First-principles data

one C atom on a free-standing trigonal prismatic (1H) WS2 monolayer with one top-plane S atom removed
functional: RPBE-D3(0) on r2SCAN+rVV10 geometries
remark: r2SCAN+rVV10 missed the one such barrier measured; bonds of the sheet break open; only between two bound sites, not for getting free; partly strain, at r2SCAN+rVV10's lattice constant
barrier to pass through the sheet from where it lands (from above): 4.99 eV
barrier to pass through the sheet from where it lands (from below): 0.98 eV

N_O in amorphous Ga-Zn oxide (Ga:Zn = 2:1), O site, original bond lengths Ga–O 1.94 Å, Zn–O 1.97 Å, Zn–O 1.98 Å, Ga–O 2.13 Å
functional: DFT (r2SCAN)
remark: a learned potential made the glass; not checked against measurements, and a related check on crystals missed; a single hole may be bound too weakly; one site in one model
transition level ε(+/0) measured down from the CBM: 1.65 eV
transition level ε(0/-) measured down from the CBM: 1.59 eV
transition level ε(+/0) measured from the VBM: 0.20 eV
transition level ε(0/-) measured from the VBM: 0.27 eV